According to r2SCAN+rVV10 with HSE06 band edges, a vacancy on the H sublattice (V_H) in C₆H₇N₃O₃ (P2₁2₁2₁) (4a site at (0.05, 0.38, 0.37)) has a zero-phonon energy for hole capture at a centre of charge -1 of 2.99 eV, a relaxation energy for hole capture in charge state -1 of 1.13 eV, a mean phonon energy E_ph for capture of a hole by the -1 charge state of 62 meV, a classical barrier height E_b for nonradiative h⁺ capture at q = -1 of 0.77 eV, a PL peak position for radiative hole capture by the -1 charge state of 1.87 eV and an emission FWHM at 300 K for hole capture in charge state -1 of 0.68 eV.
According to r2SCAN+rVV10 with HSE06 band edges, an I substitutional on Te (I_Te) in MgBe₂Te₃ (Cc) (4a site at (0.36, 0.4, 0.1)) has a zero-phonon energy for hole capture at a centre of charge 0 of 2.33 eV, a relaxation energy for hole capture in charge state 0 of 0.83 eV, a mean phonon energy E_ph for capture of a hole by the 0 charge state of 29 meV, a lower bound on the HR factor for hole capture at charge 0 of 28.3, a classical barrier height E_b for nonradiative h⁺ capture at q = 0 of 0.67 eV and a PL peak position for radiative hole capture by the 0 charge state of 1.50 eV.